First-principles data

Mo (space group Im-3m), B-F pair (interstitial B and F off-centre on a vacant Mo site), 108-site supercell by RPBE on rescaled r2SCAN geometries (remark: not checked against measurements; may include binding to the vacancy beside F; the interaction reaches far, so further shells and periodic images may matter) => binding energy of the lowest-energy configuration found (positive = attractive) 1.709 eV